Task: estimate the SevenNet-l3i5 (machine-learned potential) result for monoclinic ordered InP0.5As0.5 (Cm, No. 8).
Answer: energy of formation -0.24 eV/atom

Task: estimate the DFT (PBEsol) result for monoclinic TaSiC2 (Cm, No. 8).
Answer: energy of formation 0.01 eV/atom